formula  symmetry  case  method  remark  result
La6In2C  Fm-3m, No. 225  neutral indium interstitial, supercell size: 36 atoms, reference: pure elements  BEEF-vdW  doubtful: it includes the strain energy of another functional's geometry  formation energy 0.88 eV
Y2RuNiGa4  Amm2, No. 38  tantalum dopant on an yttrium site (next to 10 Ga and 3 Ni), 1 of 8 replaced  PBEsol  -  density of states within about 0.4 eV of the Fermi level 0.596 states/eV per atom